{"formula": "B1 LiCl", "case": "(111) in-plane biaxial strain of +1%", "xc": "PBEsol", "static relative permittivity": 12, "expt.": "unstrained LiCl (NaCl type, Fm-3m): static permittivity = 11.05"}
{"formula": "In₅GaPAs₅", "sg": "P3m1, trigonal", "case": "(0001) in-plane biaxial strain of -0.75%", "xc": "PBEsol", "strain energy [meV/atom]": 1.209, "average in-plane normal stress (+ tensile, − compressive) [GPa]": -0.941}
{"formula": "CoAg", "sg": "R3̄m, rhombohedral", "case": "at p = 3 GPa", "xc": "EAM (force field)", "volume per atom [Å³ per atom]": 14}
{"formula": "ScB₃N₄", "sg": "P4̄3m, cubic", "xc": "GW (G0W0 from PBE)", "theoretical direct gap E_g,dir [eV]": 4.573}
{"formula": "HfSnS₃Se", "sg": "P3m1, trigonal", "xc": "r2SCAN+rVV10", "theoretical direct gap E_g,dir [eV]": 1.902}
{"formula": "NbMoC₂", "sg": "Pmm2, orthorhombic", "case": "(001) in-plane biaxial strain of +1%, no out-of-plane cell relaxation", "xc": "LDA", "DOS within ~0.2 eV of E_F [states/eV per atom]": 0.630, "average Fermi velocity [10⁵ m/s]": 3.672, "strain energy [meV/atom]": 5.814, "average in-plane normal stress (+ tensile, − compressive) [GPa]": 8.309}
{"formula": "ordered Na₀.₂₅Li₁.₇₅O", "sg": "Cm, monoclinic", "case": "(010) in-plane biaxial strain of -0.5%", "xc": "PBEsol", "lattice constant a [Å]": 11.29, "b-axis length [Å]": 3.308, "c [Å]": 5.768, "calculated density [g/cm3]": 2.125, "average nearest-neighbor distance [Å]": 1.942, "shortest O nearest-neighbour distance [Å]": 1.870}
{"formula": "Zn₃Se₂Te", "sg": "P3̄m1, trigonal", "xc": "PBEsol", "DOS within ~0.2 eV of E_F [states/eV per atom]": 0.270}